{"compound": "SrCN2", "space_group": "Pnnm, #58", "method": "r2SCAN+rVV10", "ρ_calc [g/cc]": 3.30, "cohesive energy per atom [eV atom⁻¹]": 5.82}